First-principles data

According to r2SCAN+rVV10, a short-circuited capacitor of tetragonal P4mm KNbO<sub>3</sub>(001) with Ru-terminated RuAl(001) electrodes (16 cation planes thick, NbO<sub>2</sub> bottom and KO top terminations, RuAl electrodes in the CsCl structure coherently strained to the film, atomically sharp monodomain model) (remark: not checked against measurements; the electrode is strained by up to 5.8%; sensitive to the k-mesh; carriers spilled into the film in r2SCAN+rVV10, so barriers and fields reflect a pinned band edge, not the interface; such voltages were far off in lab checks, mostly with the wrong sign) has a built-in bias V<sub>bi</sub> (TE minus BE electron barrier, D = 0) of -0.19 V. At the PBEsol level, the band of the torsion of OH bonded to Si (mixed with the motion of the slab's own bonds; skeletal bend at Si bonded to four O; the higher in wavenumber of 2 such; one mode per cell) at the reacting site after the step O-H* + SiMe3(OEt) → O-SiMe2(OEt)* + CH4 on a-SiO<sub>2</sub> (4.1 OH/nm²) (simulation cell of 1.5 nm²) (remark: such values missed their lab check in r2SCAN+rVV10; one small patch, and a learned potential made the glass; the product may have lower forms; less sure, as it couples to atoms that were held) shows a harm. freq. of 845 cm-1. At the ωB97X-D3(BJ) level, the vapor-phase conversion of AlF<sub>3</sub> and In(CH<sub>3</sub>)<sub>3</sub> into Al(CH<sub>3</sub>)F<sub>2</sub> and In(CH<sub>3</sub>)<sub>2</sub>F by exchange of ligands shows an interatomic distance R(Al-C) of the newly created bond in the first product of 1.92 angstrom, a MBO(Al–C) for the new bond in the first product of 1.13, a q_Al (Hirshfeld, product 1) of 0.73 e, a distance between the newly bonded In and F atoms in the second product of 1.98 angstrom, an In–F Mayer bond order in the second product (new bond) of 0.78 and a q(In) (Hirshfeld, second product) of 0.68 e. According to r2SCAN+rVV10, Sr,Mo-codoped polar orthorhombic ZrO<sub>2</sub> (Pca2₁) with 3.12% Sr and 3.12% Mo on the cation sites (σ = 0, Zr<sub>30</sub>SrMoO<sub>64</sub> SQS (one configuration), homogeneous P reversal through Pbcm, O anions traversing the metal planes) has an average relative displacement of anions and cations on polarization reversal of 0.712 angstrom and an effective anion charge averaged over the switching path of -2.02 e. According to r2SCAN on r2SCAN+rVV10 geometries, an unsupported (001) nanosheet comprising 2 cationic layers of t-ZrO<sub>2</sub> (P42/nmc) (Miller indices referred to a 3.6 × 3.6 × 5.2 Å cell, 2 H<sub>2</sub>O adsorbed per 26 Å² surface cell on each side) (remark: not checked against measurements; it may have no barrier to the lower form; sensitive to the arrangement of H; only metastable) has a size of the vacuum-level shift from one face to the other of 0.62 eV. At the RPBE//r2SCAN+rVV10 level, the etch step *Ge + *OH + HCl(g) → *Ge-Cl + H2O(g) (HCl turning OH into H2O; once the site has reacted with 1 HCl) on bare rutile GeO2(110) (1.07 nm² cell) (remark: not checked against measurements; sensitive to the slab's thickness) shows an E(TS) − E(adsorbed reactants) of 0.18 eV, a TS energy relative to isolated reactants of 0.26 eV and a reverse activation barrier with respect to the adsorbed final state of 0.14 eV. According to r2SCAN, Pmc21 MgZnO<sub>2</sub> doped with 2.6×10^21 cm^-3 In on Zn sites (12.5% substitution) (neutral dopants arranged periodically in an ordered alloy, fixed undoped r2SCAN cell, without spin-orbit interaction) (remark: the same calculation in HSE06 missed its lab check) has a calculated bandgap shift upon doping, measured between the host-like band edges of -0.296 eV. According to r2SCAN, a Ga atom (bonded to 5 O; 3.32 Å from the defect) at an O vacancy (charge +2; the missing O was bonded to 4 In; nearest metals In at 2.3 Å, In at 2.4 Å, In at 2.4 Å, Zn at 2.8 Å and In at 3.3 Å) in a-InGaZnO (In:Ga:Zn = 1:1:2) (remark: such values missed their lab check; a learned potential made the glass; includes a lasting rearrangement of the glass) has a ⁷¹Ga quadrupole coupling constant (C_Q) of 16.6 MHz and a quadrupolar asymmetry of 0.77. At the r2SCAN+rVV10 level, magnesium and tungsten co-doped GaN, hexagonal BN-like polymorph with planarity enforced, 37.5% and 12.5% of cation sites respectively (unstressed, disorder represented by a single Ga<sub>24</sub>Mg<sub>18</sub>W<sub>6</sub>N<sub>48</sub> quasirandom cell) (remark: an electronic state is unsure) shows an ECN of N of 3.9 and a mean bond length around N of 2.001 angstrom. At the r2SCAN on HSE06 geometries level, the Mg–S complex (Mg<sub>C</sub>–S<sub>C</sub>) in diamond (carbon) (charge +1, spin 1/2, about C3v symmetry, nucleus: C with 4 C at 1.50 to 1.55 Å, 2.4 Å from the atom with the most spin, mean of 3 alike) shows a Voronoi spin population of the atom of 0.010 electrons. According to HISS, the C–La complex (C<sub>O</sub>–La<sub>Hf</sub>) in monoclinic hafnium oxide (space group No. 14) (4-fold Hf-coordinated O site, mean distance 2.20 Å, total magnetic moment 0 μB for q = -1 and 1 μB for q = -2, metastable configuration for q = -2) (remark: this method missed its lab check) has a charge-state transition level (−1/−2) referenced to the VBM of 4.51 eV and a charge-state transition level (−1/−2) under the CBM of 2.06 eV. According to LAK with a full core hole on r2SCAN geometries, an O atom (neighbours Ga at 1.84 Å (which has 4 O), Ga at 1.86 Å (5 O), Zn at 1.92 Å (5 O)) in amorphous In-Ga-Zn oxide (In:Ga:Zn = 2:3:1) (defect-free, quenched sample 2, 1 eV broadening, energy scale calibrated to ZnO's measured peak) (remark: such values missed their lab check; a learned potential made the glass) has a X-ray absorption onset E<sub>onset</sub> at the O K edge (0.25 Mb criterion) of 532.76 eV, a centre of gravity of the oxygen K-edge X-ray absorption spectrum over 528–548 eV of 538.82 eV, an O K-edge XAS peak position (1st of 3 peaks) of 534.6 eV, an absorption peak position E<sub>peak</sub> at the O K edge (peak 2 of 3) of 538.1 eV and an O K-edge XAS peak energy E<sub>peak</sub> (3rd of 3) of 540.0 eV. At the r2SCAN with HSE06 band edges level, a Zr dopant on a Zn site in ordered Mg<sub>0.25</sub>Zn<sub>0.75</sub>Se (space group No. 215) (alloy with ordered site occupancies) (remark: less sure for a partly filled d or f shell; the host's gap may be too narrow) shows a charge-state transition level (+2/+1) referenced to the VBM of 1.46 eV, a charge-state transition level (+2/+1) under the CBM of 1.18 eV, a charge-state transition level (+1/0) referenced to the VBM of 2.40 eV and a charge-state transition level (+1/0) under the CBM of 0.23 eV. At the LDA + Kubo-Greenwood on PBEsol geometries level, a random distribution of Ru on the Ta sublattice of tantalum (space group No. 229) (defect-to-lattice-site ratio 3.0:100, frozen ions, orientationally averaged) shows a ρ<sub>res</sub> of 5.6 μΩ cm and a ratio of residual resistivity ρ<sub>0</sub> to defect content of 1.9 μΩ cm per % of sites. According to optB86b-vdW on r2SCAN geometries, vacancy-assisted Au migration in OsAl (space group No. 221) (on the Os sublattice, in a pair with one Os vacancy) (remark: not checked against measurements) has an E<sub>b</sub>(solute–vacancy), with E<sub>b</sub> > 0 for attraction of 0.25 eV. At the r2SCAN+rVV10//rev-vdW-DF2 level, H adsorbed as a single atom on CoAl(110) with Al/Co termination and 6.6 CO units per nm² preadsorbed (A = 0.91 nm²) (remark: the same calculation in rev-vdW-DF2 missed its lab check on clean surfaces; the slab's lower magnetic state isn't used) shows a formation energy referenced to gas-phase H<sub>2</sub> of -0.55 eV and a shift in adsorption energy vs. the clean surface (positive if weaker) of 0.30 eV. According to binary-encounter-Bethe (BEB) theory on G0W0 levels//ωB97X-D3(BJ), gaseous Te(NHMe)2 (name: bis(methylamido)tellurium) (remark: not checked against measurements) has an electron-impact ionisation rate coefficient for Maxwellian electrons at kT = 2 eV of 1.1e-15 m³/s, an electron-impact ionisation rate coefficient for Maxwellian electrons at kT = 3 eV of 6.4e-15 m³/s, an electron-impact ionisation rate coefficient for Maxwellian electrons at kT = 5 eV of 3.2e-14 m³/s and an electron-impact ionisation rate coefficient for Maxwellian electrons at kT = 10 eV of 1.4e-13 m³/s. At the ωB97M-V//ωB97X-D3(BJ) level, gaseous Pd(OH)(hfac) (name: (hexafluoroacetylacetonato)(hydroxo)palladium) shows a proportion of O 2p character in the vertically ionised molecular orbital of 64 %, a proportion of Pd 4d character in the vertically ionised molecular orbital of 32 % and a root-mean-square (RMS) radius of the orbital from which the electron is removed in vertical ionization of 1.5 angstrom. At the HSE06 level, interstitial carbon close to the interface of SiO<sub>2</sub> with the (11-20) face of 4H-SiC (4.6 Å from interface 2 in the amorphous SiO<sub>2</sub> layer, with 1 O and 1 Si nearest neighbors at charge +2 versus 1 O and 2 Si at charge -2) (remark: one site in one model; a metastable level; includes a wider rearrangement of the stack; this method missed its lab check) shows a vertical transition level for charge +1 to 0 above the VBM of 4H-SiC of 1.50 eV, an E<sub>rel</sub> (q: +1 → 0, after the vertical transition) of 1.19 eV and a total mass-weighted displacement, +1/0 of 1.9 amu^½ Å. At the r2SCAN level, an O atom (bonded to 1 In and 2 Ga; 2.84 Å from the defect) at an O vacancy holding one H (charge -1; as H on metal; the missing O was bonded to 1 In, 1 Ga and 2 Zn; nearest metals Ga at 1.7 Å, Zn at 1.9 Å, Zn at 1.9 Å, In at 2.6 Å and Ga at 3.2 Å) in a-InGaZnO (In:Ga:Zn = 4:2:3) (remark: such values missed their lab check; a learned potential made the glass; metals trap two of the electrons, and in HSE06 such forms are almost never as stable as charge +1) shows a nuclear quadrupole coupling constant C_Q of ¹⁷O of 5.26 MHz and a quadrupolar asymmetry of 0.43. According to RPBE//rev-vdW-DF2, SiH<sub>3</sub>/Si-terminated NbSi<sub>2</sub>(10-12) with an I precoverage of 5.2 nm⁻² (A = 1.53 nm²) (remark: the same calculation in rev-vdW-DF2 missed its lab check on clean surfaces; the layer rearranges into a higher form than its reference, and a lower one may exist; an adsorbed state may be short-lived) has a ΔE<sub>f</sub> [SiH<sub>4</sub>(g)/H<sub>2</sub>(g) reference] of -0.12 eV and a shift in adsorption energy vs. the clean surface (positive if weaker) of 0.29 eV. At the HSE06 level, an O-vacancy defect near the HfO<sub>2</sub>(100) (orthorhombic)/Al<sub>2</sub>O<sub>3</sub> (amorphous) interface (2.8 Å into the orthorhombic HfO2 from interface 2, at a site bonded to 4 Hf, Fermi level at the VBM of orthorhombic HfO2, against O2 molecules) (remark: one site in one model; a nearby site is lower; a lower state of another sort isn't counted; not checked against measurements) shows a formation energy for a defect charge of +2 of -1.34 eV. According to r2SCAN molecular dynamics, a knocked-on molybdenum atom in molybdenum disulfide (2H phase, S coordination 6, 150 atoms, 0 K, r2SCAN+rVV10 a and c, Miller-Bravais recoil direction [0.69 0.31 -1 -0.51], 31° from the nearest bond, impact parameter 1.2 Å relative to the S atom 2.1 Å ahead) (remark: not checked against measurements) has a displacement threshold energy E<sub>d</sub> for creating a stable defect of any kind of 21.6 eV and a minimum recoil energy to create a vacancy–interstitial pair of either the recoiling atom or another atom of 23.7 eV. At the binary-encounter-Bethe (BEB) theory on Hartree-Fock orbitals with an ωB97M-V threshold level, gaseous In(tBu)3 (name: tris(tert-butyl)indium) (remark: this method missed its lab check) shows a total electron-impact ionization cross section at the peak of 36.8 Å². At the r2SCAN level, a Sr dopant on a Pb site in ordered PbZr<sub>0.5</sub>Ti<sub>0.5</sub>O<sub>3</sub> (space group No. 160) (Wyckoff 3a site, 9-fold coordinated by O, mean neighbour distance 2.77 Å) (remark: this charge state isn't settled) shows a strontium Bader net charge at a total defect charge of +4 of 1.67 e and a strontium Bader net charge at a total defect charge of 0 of 1.64 e. At the PBEsol level, Ti-doped monoclinic Hf<sub>0.5</sub>Zr<sub>0.5</sub>O<sub>2</sub> (P21/c) with 12.5% of cation sites substituted (in-plane lattice fixed to the polar phase's (111) plane at -2% biaxial strain, most stable orientation of this phase, one Hf<sub>14</sub>Zr<sub>14</sub>Ti<sub>4</sub>O<sub>64</sub> special quasirandom structure) (remark: not checked against measurements; the monoclinic phase is strongly distorted) shows an energy referenced to the polar Pca21 film of -13.1 meV per formula unit. At the ωB97X-D3(BJ) level, the pre-reaction complex of the gas-phase oxidative addition CuI + H<sub>2</sub>O → CuH(OH)I (spin multiplicity 1) shows a S − S(separated reactants) at 298 K and 1 bar of -122.0 J/(mol K) and a sum of Hirshfeld atomic charges Σq over the fragment from reactant 1 of -0.20 e. According to HSE06, a near-interface O vacancy with N incorporated in an amorphous Al<sub>2</sub>O<sub>3</sub>/bixbyite In<sub>2</sub>O<sub>3</sub>(001) stack (located in bixbyite-type In<sub>2</sub>O<sub>3</sub> at a distance of 2.4 Å from interface 1) (remark: one site in one model; shallow levels aren't counted; the passivant doesn't stay bonded at the defect; the defect moves or rebonds away from this site; includes a wider rearrangement of the stack; a more oxidized form may be more stable) has a thermodynamically stable charge state q at E<sub>F</sub> = E<sub>v</sub> of bixbyite In<sub>2</sub>O<sub>3</sub> of 5 e. According to r2SCAN+rVV10, a single Mn atom adsorbed on TiN(111) with a monolayer of NH in the positions the next N layer would occupy (remark: functionals disagree on its spin; an idealized termination) has a shortest distance to an N atom at the transition state of the lowest-barrier hop of 2.08 angstrom, a vertical distance above the clean surface's outermost atom at the saddle of the minimum-barrier hop of 0.51 angstrom, a q<sub>Bader</sub> at the saddle point of the easiest hop of 0.69 e and an adatom local spin magnetic moment, magnitude, by Hirshfeld analysis at the saddle of the minimum-barrier hop of 5.32 μ_B. According to r2SCAN molecular dynamics, one impact of a neutral 25 eV Ar atom on (110) face of tungsten, initially clean, with 14.2 F per nm² added (incident along the normal, aimed at a point 0.1 Å from the middle of the widest gap between the top atoms, on a line that passes 1.92 Å from F 1.6 Å above the top and 1.74 Å from F 1.2 Å above the top, slab at 0 K) (remark: not checked against measurements; one trajectory, not a mean) has a number of ruptured slab bonds left unhealed between the remaining atoms after relaxation of 1 and a number of bonds formed in the slab between the remaining atoms after relaxation of 1. According to r2SCAN on r2SCAN+rVV10 geometries, an F atom (in F5W; bonded to W, and to Co of the surface; F-W 2.01 Å, F-surface Co 2.09 Å; one of 2 alike) of the adsorbed product of the step WF6 → WF5* + F* on bare Co(0001) surface (surface coverage 1.19 nm⁻²) (remark: the product may have lower forms) has a net Bader charge of the fluorine atom in the ground state of -0.68 e, a Q<sub>Bader</sub> of F (final state, incl. core-hole charge) of -0.03 e and an adsorbate Bader electron gain in the core-hole state (overstates charge transfer) of 0.67. According to optB88-vdW on rev-vdW-DF2 geometries, an ordered monolayer of the thiol C11H24OS (R-SH → RS* + ½ H2, R = 11-hydroxyundecyl) on clean silver (111) surface (5.56 molecules/nm², 2 per cell) (remark: not checked against measurements; noisy by about 0.05 eV) has a work function of the bare surface of 4.79 eV.